Calculated properties

Calculations on Fe3Pt4Ni2 in C2/m with SevenNet-0 (machine-learned potential) yield a bulk modulus B of 197 GPa.